Calculations on In-substituted polar orthorhombic HfO2 with In on 6.25% of cation sites and 1.56% of the O sites vacant to compensate it (stress-free, one quasi-random Hf30In2O63 cell, uniform polarization reversal with the polar and spacer layers swapping roles) with DFT (r2SCAN) (remark: the same calculation in r2SCAN+rVV10 missed its lab check; another path to the same state is lower; real films switch at far lower fields) yield a forward intrinsic coercive field (maximum-slope estimate from the switching path) of 15.5 MV/cm and an ideal coercive field from the steepest point of the switching energy profile, backward of 14.2 MV/cm.
With DFT-PBEsol, we obtain for Al-substituted polar orthorhombic HfO2 with Al on 6.25% of cation sites and 1.56% of the O sites vacant to compensate it ((111) film at -2% biaxial strain, one quasi-random Hf30Al2O63 cell, uniform polarization reversal with the polar and spacer layers swapping roles) (remark: the same calculation in r2SCAN+rVV10 missed its lab check; the polar phase is strongly distorted; the saddle didn't fully converge; real films switch at far lower fields) a forward intrinsic coercive field (maximum-slope estimate from the switching path) of 4.9 MV/cm and an ideal coercive field from the steepest point of the switching energy profile, backward of 3.9 MV/cm.
Calculations on polar orthorhombic (Pca21) ZrO2 with Gd on 6.25% of the cation sites and compensating vacancies on 1.56% of the O sites ((001) film at -3% biaxial strain, one quasi-random Zr30Gd2O63 cell, uniform polarization reversal with oxygen crossing the cation planes, through Pbcm) with DFT (r2SCAN) (remark: the same calculation in r2SCAN+rVV10 missed its lab check; real films switch at far lower fields) yield a forward intrinsic coercive field (maximum-slope estimate from the switching path) of 18.4 MV/cm and an ideal coercive field from the steepest point of the switching energy profile, backward of 15.4 MV/cm.
Calculations on Y/Nb co-substituted Pca2₁ ZrO2 (Y on 6.25% of cation sites, Nb on 6.25% of cation sites) (stress-free, one quasi-random Zr28Y2Nb2O64 cell, uniform polarization reversal with oxygen crossing the cation planes, through Pbcm) with DFT (r2SCAN) (remark: the same calculation in r2SCAN+rVV10 missed its lab check; real films switch at far lower fields) yield a forward intrinsic coercive field (maximum-slope estimate from the switching path) of 14.3 MV/cm and an ideal coercive field from the steepest point of the switching energy profile, backward of 14.2 MV/cm.
With r²SCAN+rVV10, we obtain for polar orthorhombic (Pca21) Hf0.5Zr0.5O2 with Ge on 6.25% of the cation sites ((001) film at -3% biaxial strain, one quasi-random Hf15Zr15Ge2O64 cell, uniform polarization reversal with oxygen crossing the cation planes, through Pbcm) (remark: this method missed its lab check; real films switch at far lower fields) a forward intrinsic coercive field (maximum-slope estimate from the switching path) of 16.2 MV/cm and an ideal coercive field from the steepest point of the switching energy profile, backward of 12.7 MV/cm.
Calculations on Gd-substituted polar orthorhombic Hf0.5Zr0.5O2 with Gd on 12.5% of cation sites and 3.12% of the O sites vacant to compensate it (stress-free, one quasi-random Hf14Zr14Gd4O62 cell, uniform polarization reversal with oxygen crossing the cation planes, through Pbcm) with r²SCAN+rVV10 (remark: this method missed its lab check; real films switch at far lower fields) yield a forward intrinsic coercive field (maximum-slope estimate from the switching path) of 20.4 MV/cm and an ideal coercive field from the steepest point of the switching energy profile, backward of 28.8 MV/cm.
With DFT (LDA), we obtain for HfO2, polar orthorhombic phase (Pca21) ((111) film at -3% biaxial strain, uniform polarization reversal with oxygen crossing the cation planes, through Pbcm) (remark: the same calculation in r2SCAN+rVV10 missed its lab check; real films switch at far lower fields) a forward intrinsic coercive field (maximum-slope estimate from the switching path) of 15.8 MV/cm and an ideal coercive field from the steepest point of the switching energy profile, backward of 15.9 MV/cm.
With DFT (LDA), we obtain for polar orthorhombic (Pca21) ZrO2 with Ge on 3.12% of the cation sites and uncompensated vacancies on 3.12% of the O sites (stress-free, one quasi-random Zr31GeO62 cell, uniform polarization reversal with the polar and spacer layers swapping roles) (remark: the same calculation in r2SCAN+rVV10 missed its lab check; real films switch at far lower fields) a forward intrinsic coercive field (maximum-slope estimate from the switching path) of 8.7 MV/cm and an ideal coercive field from the steepest point of the switching energy profile, backward of 8.8 MV/cm.